- amorphous oxide with a metal composition of In:Ga:Zn = 4:2:3, In atom (bonded to 5 O; 2.97 Å from the defect) at an O vacancy holding two H (charge +2; as one H on metal and a hydroxyl; the missing O was bonded to 3 In; nearest metals In at 2.0 Å, In at 2.2 Å, In at 2.2 Å, Ga at 3.0 Å and Zn at 3.1 Å): LAK on r²SCAN geometries (remark: such values missed their lab check, which had only other elements; a learned potential made the glass) ¹¹⁵In nuclear quadrupole coupling constant (C_Q) 200 MHz
- amorphous InGaZnO4, In atom (bonded to 5 O; 2.90 Å from the defect) at an O vacancy holding two H (charge +2; as one H on metal and a hydroxyl; the missing O was bonded to 1 In, 1 Ga and 1 Zn; nearest metals Zn at 1.9 Å, Ga at 2.0 Å, In at 2.5 Å, Ga at 2.7 Å and Ga at 3.1 Å): r2SCAN meta-GGA (remark: such values missed their lab check, which had only other elements; a learned potential made the glass; the sign means little, as η is near 1) ¹¹⁵In nuclear quadrupole coupling constant (C_Q) -190 MHz, asymmetry parameter η of the electric field gradient tensor 0.96
- amorphous In-Zn oxide (In:Zn = 1:2), In atom (bonded to 5 O; 3.83 Å from the defect) at an O vacancy holding one H (charge +1; as H on metal; the missing O was bonded to 1 In and 2 Zn; nearest metals Zn at 1.9 Å, In at 2.0 Å, Zn at 2.0 Å, In at 3.2 Å and Zn at 3.3 Å): HSE06 on r²SCAN geometries (remark: such values missed their lab check, which had only other elements; a learned potential made the glass) ¹¹⁵In nuclear quadrupole coupling constant (C_Q) -204 MHz
- amorphous oxide with a metal composition of In:Ga:Zn = 2:1:1, In atom (bonded to 4 O; 2.60 Å from the defect) at interstitial H (charge +1; as a hydroxyl; nearest metals In at 2.6 Å, In at 2.8 Å, In at 2.8 Å, In at 3.0 Å and Ga at 3.1 Å): LAK on r²SCAN geometries (remark: such values missed their lab check, which had only other elements; a learned potential made the glass) ¹¹⁵In nuclear quadrupole coupling constant (C_Q) 183 MHz